HSE06 ΔSCF on r2SCAN+rVV10 geometries gives a C atom (in a molecule with no bond to the surface; bonded to 3 H and C; 3.5 Å above the adsorbate-free surface's top heavy atom; one of 2 alike) of intact adsorbed (3-aminopropyl)triethoxysilane on amorphous SiO2 with 4.1 Si-CH3 groups/nm² (at a coverage of 0.69/nm²) (remark: not checked against measurements; one small patch, and a learned potential made the glass) a core-level C 1s binding-energy shift (relative to C bonded to 3 H and C in gaseous APTES) of -0.19 eV.